First-principles data

Compound & Case & Theory & Remark & log10 of the net turnover frequency in s⁻¹ at 150 °C, neglecting competing reactions & log10 of the net turnover frequency in s⁻¹ at 250 °C, neglecting competing reactions & log10 of the net turnover frequency in s⁻¹ at 350 °C, neglecting competing reactions \\
\hline
amorphous HfO$_2$ surface bearing 6.7 OH groups per nm² & reaction O-H* + Hf(NMe2)4 → O-Hf(NMe2)3* + HNMe2 (Hf(NMe2)4 = tetrakis(dimethylamido)hafnium) at a full inhibitor layer of imidazole (bound by imidazole + OH* → C3H3N2* + H2O; 3.3 per nm²), supercell area 1.19 nm², p$_{gas}$ = 10 Pa & transition-state theory on optB88-vdW//r²SCAN+rVV10 & not checked against measurements; one patch of a glass that a learned potential made; with estimated vibrations & 4.1 & 4.1 & 4.0 \\